r2SCAN+rVV10 run on Mg/Mo co-substituted wurtzite GaN with cation-site fractions of 6.25% Mg and 2.08% Mo, σ = 0, single SQS configuration, Ga₄₄Mg₃MoN₄₈ finished: mean bond length around Mo = 1.871 Å
r2SCAN ΔSCF on r2SCAN+rVV10 geometries run on bare RuAl(110), C atom (bonded to 3 H and Si; one of 3 alike) of intact adsorbed SiMe3(OH), coverage 1.00 per nm² (remark: not checked against measurements; the hole is probably overscreened in this small cell; a charge-transfer final state, so the main line may lie higher) finished: core-level C 1s binding-energy shift (relative to C bonded to 3 H and Si in gaseous SiMe3(OH), after adding the adsorbate-free surface's work function) = 0.18 eV
harmonic transition-state theory on rev-vdW-DF2 run on the reaction Mo(CH2CHCH2)Cp(CO)* → Mo(CH2CHCH2)(Cp)* + CO* on Mo(321) (remark: this method missed its lab check on barriers; an adsorbate's ring lies on the surface, and has nearly left its metal; the barrier may be too low, as DFT didn't follow the whole path) finished: log10 of the forward rate coefficient in s⁻¹ at 200 °C = 5.7, log10 of the forward rate coefficient in s⁻¹ at 300 °C = 7.0, log10 of the forward rate coefficient in s⁻¹ at 400 °C = 8.0
rev-vdW-DF2 run on elementary step *MoOBr₄ → *MoBr₄ + *O on tetragonal-phase MoSi₂(110) with mixed Mo/Si termination finished: stretched Mo-O bond length in the TS geometry (bond breaking) = 3.12 Å, imaginary frequency of the transition state (magnitude, rigid slab) = 71 cm^-1, Bader charge on the adsorbate in the transition state (net) = -2.26 e, ΔZPE‡ (forward) = -0.02 eV
hybrid DFT (HSE06) run on Al₇BN₈ [Cm], K-on-Al substitution (KAl), atomically ordered alloy, substitution at the 4b Wyckoff site, 4 neighbouring N atoms, average site–N distance 1.90 Å (remark: this charge state isn't settled) finished: shortest K–N separation, defect charge -2 = 2.34 Å, distance of the K atom from the lattice site, charge -2 = 0.30 Å
hybrid DFT (HSE06) run on interstitial O near the interface of amorphous Al2O3 on amorphous SiO2, 0.5 Å into the amorphous Al2O3 from interface 2, bonded to 1 O + 1 Si at charge +1, bonded to 1 Al + 1 Si at charge -2 (remark: one site in one model; not converged with the cell's size; this method missed its lab check) finished: (+1/0) charge transition level above the VBM of amorphous Al₂O₃ = 1.09 eV, CTL (+1/0) depth below the a-Al₂O₃ CBM = 4.35 eV, (+1/0) charge transition level above the VBM of amorphous SiO₂ = 1.57 eV, CTL (+1/0) depth below the a-SiO₂ CBM = 5.90 eV
transition-state theory on PBEsol run on single Zr adatom at a close-packed step on vicinal Rh(100) (remark: the same calculation in r2SCAN+rVV10 missed its lab check on barriers; the prefactor is assumed, and may be tenfold off) finished: per-path rate constant for interlayer exchange down the step at 25 °C = 9.3e-05 s⁻¹, per-path rate constant for interlayer exchange down the step at 100 °C = 0.18 s⁻¹, per-path rate constant for interlayer exchange down the step at 250 °C = 1000 s⁻¹, per-path rate constant for interlayer exchange down the step at 400 °C = 120000 s⁻¹
LAK on r2SCAN geometries run on a-InGaZnO (In:Ga:Zn = 1:1:4), Zn atom (with a share of the trapped electrons; neighbours O at 1.99, 1.99 and 2.10 Å; nearest metal In at 2.63 Å; 2.35 Å from the defect) at interstitial H (charge -1; as a hydroxyl; nearest metals Zn at 2.3 Å, Zn at 2.7 Å, Zn at 2.7 Å, Ga at 2.8 Å and In at 2.8 Å) (remark: such values missed their lab check; a learned potential made the glass; metals trap two of the electrons, and in HSE06 such forms are almost never as stable as charge +1; includes a lasting rearrangement of the glass) finished: electric quadrupole interaction constant C_Q(⁶⁷Zn) = 19.1 MHz, electric-field-gradient (EFG) asymmetry η = 0.42